With r2SCAN on HSE06 geometries, we obtain for N on O's site next to Si on In's site in bixbyite In2O3 (Ia-3) (charge +3, spin 1/2, on the In site with 6 O at a mean 2.19 Å, about C1 symmetry, nucleus: In with 6 O at 2.11 to 2.35 Å, 3.22 Å from the atom with the most spin) a C_Q(¹¹⁵In) of 224 MHz and a Voronoi atomic spin population ρ of 0.006 electrons. With HSE06, we obtain for N_O-Sn_Ga in InGaZnO4 (P2/m) (Ga and Zn ordered in rows, charge +1, spin 1/2, on the O site with 2 Ga and 2 Zn at a mean 2.03 Å, about C1 symmetry, nucleus: In with 6 O at 2.13 to 2.25 Å, 3.31 Å from the atom with the most spin) a C_Q(¹¹⁵In) of 161 MHz, a quadrupolar asymmetry parameter η_Q of 0.88, a Voronoi atomic spin population ρ of -0.002 electrons, a local s-channel spin population (PAW-sphere projection) of -0.001 electrons and a l = 1 component of the spin population in the atom's PAW sphere of -0.001 electrons.